Calculated properties

a photovoltaic cell's simulation (drift-diffusion, with HSE06's gap and AMSET on r2SCAN's bands) gives AgGaTeS (space group Cc, No. 9) a power conversion efficiency under 520 nm laser illumination of 41.9 %, a PV cell fill factor under monochromatic laser light at 520 nm of 85 %, a short-circuit responsivity under a 520 nm laser of 412 mA/W and a PV cell open circuit voltage under laser light (λ = 520 nm) of 1.19 V.
r2SCAN+rVV10 predicts that Ta2NbTe6 (space group C2/m) has a net magnetic moment μ of 0.00 Bohr magnetons per atom.